{"compound": "gaseous Ir(Me-amd)2", "system": "name: bis(N,N'-dimethylacetamidinato)iridium", "method": "G0W0@ωB97X-D3(BJ)//ωB97X-D3(BJ)", "remark": "not checked against measurements", "binding energy of occupied level 19 (counted from the highest, with levels of like energy grouped) [eV]": 13.6, "binding energy of occupied level 20 (counted from the highest, with levels of like energy grouped) [eV]": 13.8, "binding energy of occupied level 21 (counted from the highest, with levels of like energy grouped) [eV]": 14.3, "binding energy of occupied level 22 (counted from the highest, with levels of like energy grouped) [eV]": 14.5, "binding energy of occupied level 23 (counted from the highest, with levels of like energy grouped) [eV]": 15.2, "binding energy of occupied level 24 (counted from the highest, with levels of like energy grouped) [eV]": 15.8}
{"compound": "gaseous Ni(OH)(acac)", "system": "name: (acetylacetonato)(hydroxo)nickel", "method": "G0W0@ωB97X-D3(BJ)//ωB97X-D3(BJ)", "remark": "not checked against measurements", "binding energy of occupied level 19 (counted from the highest, with levels of like energy grouped) [eV]": 13.4, "binding energy of occupied level 20 (counted from the highest, with levels of like energy grouped) [eV]": 14.0, "binding energy of occupied level 21 (counted from the highest, with levels of like energy grouped) [eV]": 14.1, "binding energy of occupied level 22 (counted from the highest, with levels of like energy grouped) [eV]": 14.2, "binding energy of occupied level 23 (counted from the highest, with levels of like energy grouped) [eV]": 14.5, "binding energy of occupied level 24 (counted from the highest, with levels of like energy grouped) [eV]": 14.5}
{"compound": "gaseous SiCl3(hfac)", "system": "name: trichloro(hexafluoroacetylacetonato)silane", "method": "G0W0@ωB97X-D3(BJ)//ωB97X-D3(BJ)", "binding energy of occupied level 19 (counted from the highest, with levels of like energy grouped) [eV]": 17.3, "binding energy of occupied level 20 (counted from the highest, with levels of like energy grouped) [eV]": 17.4, "binding energy of occupied level 21 (counted from the highest, with levels of like energy grouped) [eV]": 17.9, "binding energy of occupied level 22 (counted from the highest, with levels of like energy grouped) [eV]": 18.9}
{"compound": "gaseous OPh", "system": "name: phenoxyl radical", "method": "G0W0@ωB97X-D3(BJ)//ωB97X-D3(BJ)", "remark": "not checked against measurements", "binding energy of occupied level 19 (counted from the highest, with levels of like energy grouped) [eV]": 24.5, "binding energy of occupied level 20 (counted from the highest, with levels of like energy grouped) [eV]": 26.9, "binding energy of occupied level 21 (counted from the highest, with levels of like energy grouped) [eV]": 31.1, "binding energy of occupied level 22 (counted from the highest, with levels of like energy grouped) [eV]": 31.7}
{"compound": "gaseous CoF2Cl", "system": "name: chlorodifluorocobalt", "method": "G0W0@ωB97X-D3(BJ)//ωB97X-D3(BJ)", "remark": "not checked against measurements", "binding energy of occupied level 19 (counted from the highest, with levels of like energy grouped) [eV]": 18.8, "binding energy of occupied level 20 (counted from the highest, with levels of like energy grouped) [eV]": 25.8, "binding energy of occupied level 21 (counted from the highest, with levels of like energy grouped) [eV]": 35.9, "binding energy of occupied level 22 (counted from the highest, with levels of like energy grouped) [eV]": 36.8}
{"compound": "gaseous Rh(MeCp)(cod)", "system": "name: (1,5-cyclooctadiene)(methylcyclopentadienyl)rhodium", "method": "G0W0@ωB97X-D3(BJ)//ωB97X-D3(BJ)", "remark": "not checked against measurements", "binding energy of occupied level 19 (counted from the highest, with levels of like energy grouped) [eV]": 16.2, "binding energy of occupied level 20 (counted from the highest, with levels of like energy grouped) [eV]": 16.7, "binding energy of occupied level 21 (counted from the highest, with levels of like energy grouped) [eV]": 17.5, "binding energy of occupied level 22 (counted from the highest, with levels of like energy grouped) [eV]": 17.8, "binding energy of occupied level 23 (counted from the highest, with levels of like energy grouped) [eV]": 19.1, "binding energy of occupied level 24 (counted from the highest, with levels of like energy grouped) [eV]": 21.1}
{"compound": "gaseous MoCp(allyl)", "system": "name: (allyl)(cyclopentadienyl)molybdenum", "method": "G0W0@ωB97X-D3(BJ)//ωB97X-D3(BJ)", "remark": "not checked against measurements; a ground state's spin is unsure", "binding energy of occupied level 19 (counted from the highest, with levels of like energy grouped) [eV]": 24.1, "binding energy of occupied level 20 (counted from the highest, with levels of like energy grouped) [eV]": 27.0}